Substitutional scandium on the zirconium site in ZrNb3O6 (space group R-3, no. 148) (1 in 4) was studied in r²SCAN, where its lattice constant a equals 8.180 Å, its lattice constant c equals 14.46 Å, its mean distance from the doped site to its 6 nearest neighbours equals 2.115 Å and its change in volume per atom equals -0.654 %.
Substitutional indium on the zirconium site (12-fold site) in Zr5Te4 (space group I4/m, no. 87) (1 in 15) was studied in DFT-LDA, where its density of states within about 0.4 eV of the Fermi level equals 0.592 states/eV per atom.
Substitutional sulfur on the boron site (next to 2 B) in W3RhB3 (space group Cmcm, no. 63) (1 in 18) was studied in PET-OMAD-S (machine-learned potential), where its substitution energy equals 3.28 eV.
A neutral Sn-on-Ag antisite (site 1 of 2) in Ag2CuSnS4 (space group I-4) (32-atom cell, from the pure elements) was studied in HSE (remark: doubtful: it includes the strain energy of another functional's geometry), where its defect formation energy equals -2.01 eV.